Calculated properties

B2 barium selenide(211), BaSe termination above BaSe by r2SCAN+rVV10 -> tensile surface stress averaged over directions 0.6 N/m
ScRh2Al (space group Fm-3m), (111) surface, ending in half a plane of Sc over Rh by r2SCAN -> tensile surface stress averaged over directions 2.5 N/m
Cd$_4$TeSe$_2$S(102) (space group #121), Cd$_4$TeSe$_2$S termination above Cd$_4$TeSe$_2$S by r2SCAN+rVV10 -> tensile surface stress averaged over directions 0.3 N/m
Sr3Pd4Bi4 (space group Immm), (010) surface, ending in Sr3Pd4Bi4 over Sr3Pd4Bi4 by r2SCAN+rVV10 -> tensile surface stress averaged over directions 0.7 N/m
NaCl-type tin monosulfide(210), a half-occupied layer of SnS termination above SnS by r2SCAN -> tensile surface stress averaged over directions 0.4 N/m
Ca3Pd2 (space group R-3), (10-10) surface, ending in Ca2Pd over Pd by r2SCAN -> tensile surface stress averaged over directions 0.4 N/m
hexagonal-diamond germanium(0001) (space group #194), Ge termination above Ge by r2SCAN -> tensile surface stress averaged over directions -0.4 N/m
V$_3$C$_2$(10$\bar{1}$0) (space group #167), V$_3$C$_2$ termination above V$_3$C$_2$ by r2SCAN -> tensile surface stress averaged over directions 0.4 N/m
HfCo$_3$B$_2$(10$\bar{1}$1) (space group #191), a half-occupied layer of Co termination above B by r2SCAN -> tensile surface stress averaged over directions 1.9 N/m
AgCoS2 (space group R-3m), (01-12) surface, ending in S over AgCo by r2SCAN -> tensile surface stress averaged over directions 0.1 N/m
Ba$_5$Mg$_2$(021) (space group #72), Ba termination above Ba and BaMg$_2$ by r2SCAN -> tensile surface stress averaged over directions 0.3 N/m
Ag$_6$SbF$_{12}$(10$\bar{1}$1) (space group #148), F termination above AgF by r2SCAN -> tensile surface stress averaged over directions 0.0 N/m
calcium pyrovanadate(110) (space group #12), 2 O termination above Ca by r2SCAN -> tensile surface stress averaged over directions 0.9 N/m
SrPd2Sb2 (space group P4/nmm), (101) surface, ending in Sr over PdSb by r2SCAN -> tensile surface stress averaged over directions 0.8 N/m
La$_2$Ni$_5$C$_3$(001) (space group #127), a half-occupied layer of La$_2$Ni termination above Ni$_4$C$_3$ by r2SCAN -> tensile surface stress averaged over directions 1.8 N/m
V4MoFe (space group P4/mmm), (100) surface, ending in half a plane of V2Mo over V2Fe by r2SCAN -> tensile surface stress averaged over directions 1.5 N/m